Computed values

When a Zn atom (bonded to 4 O; to 5 O without the defect; 2.44 Å from the defect) at an O vacancy holding one H (charge +1; as H on metal; the missing O was bonded to 2 Ga and 1 Zn; nearest metals Ga at 1.9 Å, Zn at 2.4 Å, Ga at 2.9 Å, Ga at 3.0 Å and In at 3.5 Å) in amorphous InGaZnO4 (a-InGaZnO4) is calculated with LAK on r²SCAN geometries (remark: such values missed their lab check; a learned potential made the glass), the ⁶⁷Zn quadrupole coupling C_Q (eQV_zz/h) is 27.2 MHz. When a Zn atom (neighbours O at 1.99, 2.00 and 2.02 Å; H at 1.57 Å; nearest metal In at 3.06 Å; 1.57 Å from the defect) at interstitial H (charge -1; as H on metal; nearest metals Zn at 1.6 Å, In at 2.1 Å, In at 2.9 Å, In at 3.0 Å and In at 3.1 Å) in amorphous In-Ga-Zn oxide (In:Ga:Zn = 4:2:3) is calculated with LAK on r²SCAN geometries (remark: such values missed their lab check; a learned potential made the glass; usually not the lowest form at this charge), the ⁶⁷Zn quadrupole coupling C_Q (eQV_zz/h) is -24.6 MHz and the EFG asymmetry parameter η is 0.85. We ran HSE06 on r²SCAN geometries on a Zn atom (bonded to 5 O; 3.17 Å from the defect) at an O vacancy holding one H (charge +1; as H on metal; the missing O was bonded to 2 In and 2 Zn; nearest metals In at 2.1 Å, Zn at 2.2 Å, In at 2.5 Å, Zn at 2.7 Å and Zn at 2.7 Å) in a-In-Zn-O (cation ratio In:Zn = 1:3) (remark: such values missed their lab check; a learned potential made the glass) and found that its ⁶⁷Zn quadrupole coupling C_Q (eQV_zz/h) is 21.8 MHz. We ran LAK on r²SCAN geometries on a Zn atom (bonded to 4 O; 3.38 Å from the defect) at an O vacancy (charge 0; the missing O was bonded to 1 In, 1 Ga and 2 Zn; nearest metals Zn at 1.6 Å, Ga at 1.8 Å, Zn at 1.8 Å, In at 2.9 Å and Zn at 3.4 Å) in amorphous 2:1:2 indium-gallium-zinc oxide (remark: such values missed their lab check; a learned potential made the glass) and found that its ⁶⁷Zn quadrupole coupling C_Q (eQV_zz/h) is 37.0 MHz. When a Zn atom (bonded to 4 O at 1.93 to 2.09 Å) in amorphous 1:1:2 indium-gallium-zinc oxide (undefected host, quenched structure no. 2) is calculated with HSE06 on r²SCAN geometries (remark: such values missed their lab check; a learned potential made the glass; the sign means little, as η is near 1), the ⁶⁷Zn quadrupole coupling C_Q (eQV_zz/h) is -16.0 MHz. We ran r²SCAN with semicore states on a Zn atom (bonded to 4 O at 1.90 to 2.16 Å) in amorphous 5:1:6 indium-gallium-zinc oxide (undefected host, quenched structure no. 2) (remark: such values missed their lab check; a learned potential made the glass; the sign means little, as η is near 1) and found that its ⁶⁷Zn quadrupole coupling C_Q (eQV_zz/h) is 23.9 MHz.